Computed values

V3Rh2Pt in P4/mmm
functional: OFR2
E_f: -0.45 eV/atom

strontium hafnium lead oxide Sr4HfPbO8 in P2/m, #10, shear strain of +6.75% between the [001] and [010] directions
functional: HISS+SOC
calculated E_g^dir: 4.309 eV
strain energy: 14.93 meV per atom
σ_shear: 4.724 GPa

intermetallic FeIr7 in Fm-3m, #225, under an applied pressure of 15 GPa
functional: DFT-LDA
remark: not the ground state
total magnetic moment per atom: 0.00 μB per atom

Rb3HCl2 in P-3m1, #164
functional: DFT-LDA
remark: doubtful: it includes the strain energy of another functional's geometry
E_f: -1.48 eV/atom